Computed values

An O atom (bonded to 1 In and 3 Zn; 3.00 Å from the defect) at an O vacancy holding two H (charge 0; as two H on metals; the missing O was bonded to 1 In, 1 Ga and 2 Zn; nearest metals Ga at 1.8 Å, Zn at 2.0 Å, In at 2.2 Å, Zn at 2.3 Å and In at 3.6 Å) in InGaZnO4 quenched into the amorphous state at 270 K ps⁻¹ was studied in DFT-r2SCAN (remark: not checked against measurements; a learned potential made the glass; with the core hole its sign may differ), where its O 1s BE shift (initial state only) vs. mean O BE of the defect-free film equals -0.19 eV and its initial-state ΔBE(O 1s) vs. the same atom without the defect equals 0.01 eV.

Within DFT-r2SCAN, elemental tantalum (Ta) [Im-3m] (under (110)[001] shear, all other stress components relaxed) (remark: not checked against measurements; approximate; only a few wavevectors were tested) is found to have an ideal strength (true stress, limited by phonon instability) of 9.46 GPa and an engineering shear strain at which the crystal first becomes unstable of 16.2 %.

Within PBE0-D3(BJ)//ωB97X-D3(BJ), the gas-phase dissociative ionization e⁻ + Ru(allyl)(CO)3 → Ru(CO)3 + allyl⁺ + 2 e⁻ (remark: not checked against measurements) is found to have a thermochemical onset at 0 K of 10.76 eV.

Within DFT-r2SCAN, the I_1 stacking fault on (0001) in rhenium (Re) [P63/mmc] (biaxially compressed by 2% in the plane) (remark: rough) is found to have a normal displacement across the fault (positive for expansion) of 0.00 Å.

A Zn atom (bonded to 4 O; 3.64 Å from the defect) at an O vacancy (charge +2; the missing O was bonded to 4 In; nearest metals In at 2.1 Å, In at 2.5 Å, In at 2.6 Å, In at 2.7 Å and Zn at 3.6 Å) in amorphous In-Ga-Zn oxide (In:Ga:Zn = 2:1:1) was studied in HSE06 on r²SCAN geometries (remark: such values missed their lab check; a learned potential made the glass), where its ⁶⁷Zn C_Q equals 23.0 MHz.

Within HSE06 (partly with r²SCAN force constants) + T-matrix and Boltzmann transport, H incorporated on the P sublattice in 3C-gallium monophosphide (charge state +2, off-center H, free-carrier scattering neglected, defect concentration 1×10²⁰ cm⁻³) (remark: the same calculation in r2SCAN missed its lab check on dopants that give free carriers; the defect's scattering is probably a little low; rough, as an atom is too loosely held to be harmonic) is found to have a decrease in the lattice contribution to the thermal conductivity at 300 K of 78 % and a Δ(1/κ) at 300 K of 31 m K/kW.

the gas-phase dissociative ionization e⁻ + Nb(OMe)2 → Nb(OMe)⁺ + OCH3 + 2 e⁻ was studied in B2GP-PLYP-D3(BJ)//ωB97X-D3(BJ) (remark: not checked against measurements), where its thermochemical onset at 0 K equals 11.35 eV.

Zr incorporated on the In sublattice in cubic indium monophosphide [F-43m] (q = +1) was studied in DFT-HSE06, where its diagonal element of the isotropic on-site force-constant matrix of Zr equals 13.1 eV/Å².

Within PBE0-D3(BJ)//ωB97X-D3(BJ), the gas-phase dissociative electron attachment e⁻ + ZnMe(OSiMe3) → Zn(OSiMe3)⁻ + CH3 (remark: not checked against measurements) is found to have a thermochemical onset at 0 K of 1.32 eV.

Within LAK on r²SCAN geometries, an O vacancy (charge +1; the missing O was bonded to 3 In; nearest metals In at 1.5 Å, In at 1.9 Å, In at 3.4 Å, Zn at 3.5 Å and In at 3.5 Å) in amorphous InZnO_x (In/Zn = 2/1) (remark: not checked against measurements; a learned potential made the glass; it may ionize in a larger cell; this form is never the stable one in HSE06) is found to have a standard deviation of the full EPR spectrum due to In, Ga and H hyperfine splittings of 249.4 mT, a standard deviation σ of the entire In, Ga and H hyperfine pattern in ESR after removing the nucleus with the largest contribution of 83.4 mT and a spin participation ratio (as a fraction of a cell of about 170 atoms) of 0.062.

Within r²SCAN-D4//PBE0-D3(BJ), the gas-phase reaction GaH2Br → GaHBr + H (remark: not checked against measurements) is found to have a BDE at 298 K of 313.5 kJ mol⁻¹.

Ga_Ni at the (112) APB in nickel monoaluminide (NiAl) [Pm-3m] (one half-crystal displaced by 1/2[11-1] relative to the other) was studied in RPBE on r²SCAN geometries (remark: not checked against measurements), where its segregation energy at the site closest to the fault plane (negative = bound) equals -0.872 eV.

Within RPBE, As substituting for Si at the coincidence interface of C54 TiSi2(001) with Si-terminated 3C-SiC(111) (a single solute atom per 0.59 nm², 3:7 in-plane cell ratio, misoriented by 10.7°, SiC strained 1.6%/1%, shortest axis taken as a and longest as c) (remark: the same calculation in r2SCAN missed its lab check; an idealized interface, with no sites tried inside the SiC; includes a transfer of charge that parted faces wouldn't have) is found to have a Rice-Wang change in work of separation per solute atom, solute on the SiC fracture surface (negative if embrittling) of -0.74 eV.

Within B2GP-PLYP-D3(BJ)//ωB97X-D3(BJ), gaseous SiHI2 (name: diiodosilyl radical) (remark: not checked against measurements) is found to have a vertical IP of 8.09 eV, an electron affinity (vertical) of 1.79 eV, an AEA of 2.69 eV and a vertical detachment energy (VDE) of the anion of 3.21 eV.

Trichloro(propyl)silane adsorbed on bare copper(111) (A = 0.88 nm² per cell) was studied in r²SCAN+rVV10, where its shortest Cl–Cu distance between the molecule and the surface (Cl in the molecule, Cu in the surface) equals 2.97 Å and its total Bader charge of the adsorbed molecule equals -0.06 e.

Within RPBE on rescaled r²SCAN geometries, a freestanding (0001) thin film (t = 0.64 nm) of elemental ruthenium (Ru) [P63/mmc] (3-atomic-layer slab, ordered H adsorption on the top side at a coverage of 7.9 × 10¹⁴ atoms/cm²) (remark: this method missed its lab check on elements' work functions) is found to have an average work function of the top and bottom surfaces of 4.86 eV.